vdW-DF-cx run on triclinic PtPdY3La2 [P-1] finished: theoretical energy band gap = 0.00 eV